First-principles data

TiMnRuIr [F-43m, No. 216] | r2SCAN | electrons per atom (filled shells, Ir 5d): 8.0 | band centre from the Fermi level (filled shells, Ir 5d): -3.35 eV
HfTiCl6 [P-31c] | HSE06 | calculated least direct gap: 2.04 eV | calculated band gap with spin-orbit coupling: 1.98 eV
LaAgSbO [P4/nmm] | r2SCAN | calculated band gap: 0.00 eV
CuSb6O8(SO4)2 [P-1, No. 2] | r2SCAN+rVV10 | electrons per atom (filled shells, Cu 3d): 9.2 | band centre from the valence band top (filled shells, Cu 3d): -2.19 eV | electrons per atom (filled shells, Sb 5s): 1.6 | band centre from the valence band top (filled shells, Sb 5s): -5.91 eV | electrons per atom (filled shells, Sb 5p): 1.5 | band centre from the valence band top (filled shells, Sb 5p): -3.76 eV